{"formula": "Ni3V", "sg": "P63/mmc, hexagonal", "xc": "r²SCAN", "bulk modulus B [GPa]": 240}
{"formula": "Cu6Pt3Ni5Co2", "sg": "P1, triclinic", "xc": "MACE-MPA-0 (machine-learned potential)", "bulk modulus B [GPa]": 175}